ordered HfGe0.5Si1.5N4 (space group Pm)
functional: DFT-PBE
remark: doubtful: it includes the strain energy of another functional's geometry
excess enthalpy over a mechanical mixture of Pm Ge3Si3N8 and Pm Hf3Si3N8: -12.36 meV per atom